DFT results

Y2Mg2O5 [P-3m1]
functional: DFT (r2SCAN)
density: 4.50 g/cm³
cohesive energy: 6.26 eV/atom

hexagonal BeO3Zn2 [P63mc]
functional: DFT (r2SCAN)
density: 5.24 g/cm³
energy above competing phases: 49 meV/atom
cohesive energy: 4.58 eV/atom

cubic BPtY [P213]
functional: DFT (r2SCAN)
density: 9.84 g/cm³
cohesive energy: 6.28 eV/atom
states at Fermi level: 0.311 per eV per atom

orthorhombic CrN5P2 [Pbam]
functional: r²SCAN+rVV10
density: 3.78 g/cm³
energy above competing phases: 160 meV/atom
cohesive energy: 4.74 eV/atom
states at Fermi level: 0.26 per eV per atom

monoclinic F8TaY [P21]
functional: r²SCAN+rVV10
density: 5.45 g/cm³
energy above competing phases: -8 meV/atom
cohesive energy: 5.90 eV/atom

orthorhombic BiCoGeO5 [Pbam]
functional: r²SCAN+U+rVV10
density: 7.69 g/cm³
energy above competing phases: 55 meV/atom

monoclinic GaN5SiTi2 [P2/c]
functional: DFT (r2SCAN)
density: 4.70 g/cm³
energy above competing phases: 107 meV/atom
cohesive energy: 5.79 eV/atom
states at Fermi level: 0.05 per eV per atom

tetragonal MnNTa [P4/nmm]
functional: DFT (r2SCAN)
density: 11.94 g/cm³
energy above competing phases: 130 meV/atom
cohesive energy: 6.10 eV/atom
states at Fermi level: 0.47 per eV per atom

monoclinic Mo2O6Sr [C2/m]
functional: DFT (r2SCAN)
density: 4.96 g/cm³
energy above competing phases: 82 meV/atom
cohesive energy: 5.81 eV/atom

AlZr2Se6 [R-3m]
functional: r²SCAN+rVV10
density: 5.14 g/cm³
energy above competing phases: 44 meV/atom
cohesive energy: 4.84 eV/atom

Al2MoTe4 [P-1]
functional: r²SCAN+rVV10
density: 5.29 g/cm³
energy above competing phases: 10 meV/atom
cohesive energy: 3.80 eV/atom

orthorhombic FeHf [Cmcm]
functional: DFT (r2SCAN)
density: 11.56 g/cm³
energy above competing phases: 203 meV/atom
cohesive energy: 5.50 eV/atom
states at Fermi level: 0.96 per eV per atom

tetragonal Si2W
functional: DFT (r2SCAN)
density: 9.90 g/cm³
cohesive energy: 6.08 eV/atom
states at Fermi level: 0.064 per eV per atom
observed: density = 9870 kg/m³ (C11b)

monoclinic Ga7Ge2 [C2/m]
functional: DFT (r2SCAN)
density: 5.65 g/cm³
cohesive energy: 3.01 eV/atom
states at Fermi level: 0.153 per eV per atom

rhombohedral ordered In0.5Ga0.5Se0.5S0.5 [R3m]
functional: r²SCAN+rVV10
density: 4.84 g/cm³
energy above competing phases: 40 meV/atom
cohesive energy: 3.54 eV/atom

orthorhombic Ir2O7Sn [Immm]
functional: r²SCAN+rVV10
density: 8.44 g/cm³
energy above competing phases: 147 meV/atom
cohesive energy: 4.90 eV/atom
states at Fermi level: 0.23 per eV per atom